DFT results

## URe3O12 in Im-3m, No. 229
GAM results
remark: doubtful: the cell and its end members may not have kept one structure
energy of mixing ΔE_mix (reference states: UO3 and ReO3, both in space group Pm-3m): 123.5 meV per atom